First-principles data

Task: estimate the PBEsol result for titanium-doped HfO2 in the polar Pca2_1 phase, Ti on 6.25% of cation sites (biaxially strained (-3%) (001) film, single Hf30Ti2O64 SQS, coherent polarization reversal by exchange of the polar and nonpolar spacer layers) (remark: not checked against measurements).
Answer: switching barrier 87.1 meV per formula unit, energy of the reversed state relative to the start, with the dopants left in place 0.0 meV per formula unit and spontaneous polarization (half the charge switched along c) 65.0 μC/cm²

Q: What does LDA give for polar Pca2₁ Hf0.5Zr0.5O2 containing Y on 6.25% of cation sites together with compensating O-site vacancies on 1.56% of O sites (σ = 0, one Hf15Zr15Y2O63 SQS supercell, coherent polarization reversal with polar/spacer layer exchange) (remark: not checked against measurements)?
A: The switching barrier is 42.6 meV per formula unit, the energy of the reversed state relative to the start, with the dopants left in place is 18.2 meV per formula unit and the spontaneous polarization (half the charge switched along c) is 51.0 μC/cm².

Task: estimate the PBEsol result for wurtzite AlN with Mg on 25% of the cation sites and Ta on 12.5% of the cation sites ((0001) film at +2% biaxial strain, one quasi-random Al30Mg12Ta6N48 cell, uniform polarization reversal through the layered hexagonal structure) (remark: not checked against measurements).
Answer: switching barrier 78.1 meV per formula unit, energy of the reversed state relative to the start, with the dopants left in place -0.8 meV per formula unit and spontaneous polarization (half the charge switched along c) 107.7 μC/cm²

Task: estimate the r²SCAN+rVV10 result for polar orthorhombic (Pca21) Hf0.5Zr0.5O2 with Gd on 6.25% of the cation sites and compensating vacancies on 1.56% of the O sites ((001) film at -2% biaxial strain, one quasi-random Hf15Zr15Gd2O63 cell, uniform polarization reversal with the polar and spacer layers swapping roles) (remark: not checked against measurements).
Answer: switching barrier 53.6 meV per formula unit, energy of the reversed state relative to the start, with the dopants left in place 26.0 meV per formula unit and spontaneous polarization (half the charge switched along c) 55.0 μC/cm²

Q: What does r2SCAN give for Gd,Nb-codoped polar orthorhombic ZrO2 (Pca2₁) with 12.5% Gd and 12.5% Nb on the cation sites (σ = 0, one Zr24Gd4Nb4O64 SQS supercell, coherent polarization reversal with polar/spacer layer exchange) (remark: not checked against measurements)?
A: The switching barrier is 14.7 meV per formula unit, the energy of the reversed state relative to the start, with the dopants left in place is -8.2 meV per formula unit and the spontaneous polarization (half the charge switched along c) is 47.7 μC/cm².

Q: What does r2SCAN give for polar Pca2₁ HfO2 containing Co on 3.12% of cation sites together with compensating O-site vacancies on 1.56% of O sites (stress-free, single Hf31CoO63 special quasirandom structure, collective polarization reversal through the Pbcm intermediate with oxygen crossing the cation planes) (remark: not checked against measurements)?
A: The switching barrier is 171.1 meV per formula unit, the energy of the reversed state relative to the start, with the dopants left in place is 0.0 meV per formula unit and the spontaneous polarization (half the charge switched along c) is 68.0 μC/cm².

Q: What does LDA give for cerium-doped Hf0.5Zr0.5O2 in the polar Pca2_1 phase, Ce on 6.25% of cation sites ((001) film, 0% biaxial strain, Hf15Zr15Ce2O64 SQS cell, homogeneous polarization switching via the tetragonal phase) (remark: not checked against measurements)?
A: The switching barrier is 46.3 meV per formula unit, the energy of the reversed state relative to the start, with the dopants left in place is 2.7 meV per formula unit and the spontaneous polarization (half the charge switched along c) is 53.5 μC/cm².

Task: estimate the PBEsol result for wurtzite-structure AlN (film orientation (0001), +3% biaxial strain, lowest unconstrained path located for switching 48 formula units) (remark: not checked against measurements).
Answer: switching barrier 78.1 meV per formula unit

Q: What does PBEsol give for HfO2 in the polar orthorhombic Pca2_1 structure doped with Sn at 3.12% of cation sites and containing uncompensated O vacancies at 3.12% of O sites (σ = 0, one Hf31SnO62 SQS supercell, coherent polarization reversal with polar/spacer layer exchange) (remark: not checked against measurements; another path to the same state is lower)?
A: The switching barrier is 87.6 meV per formula unit.

Q: What does LDA give for the polar o-phase of HfO2 (Pca2₁) (biaxial strain -2% in the (001) film plane, domain-wall-free polarization switching through the t-phase) (remark: not checked against measurements)?
A: The switching barrier is 80.6 meV per formula unit and the spontaneous polarization (half the charge switched along c) is 62.2 μC/cm².

Task: estimate the HSE06 on r²SCAN+rVV10 geometries result for w-GaN:Lu with Lu at 16.7% of cation sites ((0001) thin film, in-plane biaxial strain -2%, one Ga40Lu8N48 quasirandom supercell, homogeneous ferroelectric switching along the path through the planar h-BN-like configuration) (remark: not checked against measurements).
Answer: switching barrier 542.1 meV per formula unit

Q: What does r²SCAN+rVV10 give for polar Pca2₁ Hf0.5Zr0.5O2 containing La on 6.25% of cation sites together with compensating O-site vacancies on 1.56% of O sites ((001) film, equibiaxial strain -3%, one SQS realization (Hf15Zr15La2O63), lowest unconstrained path found for polarization switching in 32 f.u.) (remark: not checked against measurements; the path passes a structure below both polar states)?
A: The switching barrier is 23.6 meV per formula unit.

Task: estimate the r²SCAN+rVV10 result for polar orthorhombic (Pca21) ZrO2 with Y on 6.25% of the cation sites and Nb on 6.25% of the cation sites ((001) film at 0% biaxial strain, one quasi-random Zr28Y2Nb2O64 cell, uniform polarization reversal through the tetragonal structure) (remark: not checked against measurements).
Answer: switching barrier 32.5 meV per formula unit, energy of the reversed state relative to the start, with the dopants left in place -3.2 meV per formula unit and spontaneous polarization (half the charge switched along c) 52.9 μC/cm²

Q: What does r²SCAN+rVV10 give for wurtzite-structure Al0.75Sc0.25N with 12.5% cation-site occupancy by hafnium and 4.17% charge-compensating metal-site vacancies (0 GPa, one Al28Sc12Hf6N48 quasirandom supercell, lowest of the unconstrained ferroelectric switching paths found, 48 formula units) (remark: not checked against measurements)?
A: The switching barrier is 36.9 meV per formula unit.

Q: What does PBEsol give for polar orthorhombic (Pca21) Hf0.5Zr0.5O2 with Sc on 6.25% of the cation sites and compensating vacancies on 1.56% of the O sites ((111) film at +1% biaxial strain, one quasi-random Hf15Zr15Sc2O63 cell, uniform polarization reversal through the tetragonal structure) (remark: not checked against measurements)?
A: The switching barrier is 43.4 meV per formula unit, the energy of the reversed state relative to the start, with the dopants left in place is 6.2 meV per formula unit and the spontaneous polarization (half the charge switched along c) is 48.5 μC/cm².

Q: What does r²SCAN+rVV10 give for polar Pca2₁ ZrO2 containing Sc on 6.25% of cation sites together with compensating O-site vacancies on 1.56% of O sites (Zr30Sc2O63 SQS (one configuration), (001) film strained biaxially by 0%, collective polarization reversal, anions crossing the cation planes, Pbcm-mediated) (remark: not checked against measurements)?
A: The switching barrier is 134.9 meV per formula unit, the energy of the reversed state relative to the start, with the dopants left in place is 1.5 meV per formula unit and the spontaneous polarization (half the charge switched along c) is 66.4 μC/cm².

Task: estimate the r²SCAN+rVV10 result for polar Pca2₁ Hf0.5Zr0.5O2 containing Sb on 6.25% of cation sites together with compensating O-site vacancies on 1.56% of O sites (σ = 0, one Hf15Zr15Sb2O63 SQS supercell, coherent polarization reversal with polar/spacer layer exchange) (remark: not checked against measurements; another path to the same state is lower).
Answer: switching barrier 96.1 meV per formula unit

Task: estimate the r2SCAN result for polar Pca2₁ ZrO2 containing Al on 6.25% of cation sites together with compensating O-site vacancies on 1.56% of O sites ((001) film, equibiaxial strain -2%, one SQS realization (Zr30Al2O63), lowest unconstrained path found for polarization switching in 32 f.u.) (remark: not checked against measurements).
Answer: switching barrier 29.8 meV per formula unit

Task: estimate the r2SCAN result for polar orthorhombic (Pca21) ZrO2 with Ti on 9.38% of the cation sites (stress-free, one quasi-random Zr29Ti3O64 cell, lowest unconstrained path found for polarization reversal in 32 formula units) (remark: not checked against measurements).
Answer: switching barrier 16.6 meV per formula unit

Task: estimate the r2SCAN result for wurtzite GaN with Sc on 25% of the cation sites (stress-free, one quasi-random Ga36Sc12N48 cell, uniform polarization reversal through the layered hexagonal structure) (remark: not checked against measurements).
Answer: switching barrier 278.8 meV per formula unit and energy of the reversed state relative to the start, with the dopants left in place 2.1 meV per formula unit

Q: What does PBEsol give for (Mg, Zr)-codoped w-GaN with Mg on 4.17% and Zr on 4.17% of cation sites (stress-free, single Ga44Mg2Zr2N48 special quasirandom structure, collective polarization reversal through the hexagonal-BN-like intermediate) (remark: not checked against measurements)?
A: The switching barrier is 393.5 meV per formula unit, the energy of the reversed state relative to the start, with the dopants left in place is 0.9 meV per formula unit and the spontaneous polarization (half the charge switched along c) is 130.5 μC/cm².

Task: estimate the r²SCAN+rVV10 result for wurtzite GaN:Sc with 33.3% cation substitution and Sc columns running along the c axis (mechanically free, Ga32Sc16N48 cell, homogeneous polarity inversion along the layered hexagonal pathway) (remark: not checked against measurements).
Answer: switching barrier 211.7 meV per formula unit and energy of the reversed state relative to the start, with the dopants left in place -0.1 meV per formula unit

Task: estimate the r²SCAN+rVV10 result for polar Pca2₁ HfO2 containing Mg on 3.12% of cation sites together with compensating O-site vacancies on 1.56% of O sites (Hf31MgO63 SQS (one configuration), (001) film strained biaxially by 0%, collective polarization reversal, anions crossing the cation planes, Pbcm-mediated) (remark: not checked against measurements).
Answer: switching barrier 162.1 meV per formula unit, energy of the reversed state relative to the start, with the dopants left in place 0.0 meV per formula unit and spontaneous polarization (half the charge switched along c) 66.8 μC/cm²

Task: estimate the PBEsol result for polar orthorhombic (space group No. 29, Pca2_1) HfO2 containing Mo on 6.25% of cation sites and compensating cation-site vacancies on 3.12% of cation sites (σ = 0, Hf29Mo2O64 SQS (one configuration), homogeneous P reversal through P4_2/nmc) (remark: not checked against measurements; the tetragonal structure is distorted).
Answer: switching barrier 61.2 meV per formula unit, energy of the reversed state relative to the start, with the dopants left in place 4.3 meV per formula unit and spontaneous polarization (half the charge switched along c) 54.4 μC/cm²